interstitial H2O (molecular or as 2 OH) in low-density amorphous InGaZnO₄ (ρ = 5.53 g/cm³), mean over sites beside voids / HSE06 (relaxed in HSE06) (remark: a learned potential made the glass; not checked against measurements, and a related check on crystals missed) / energy of the hydroxyl pair with respect to the undissociated molecule: -0.36 eV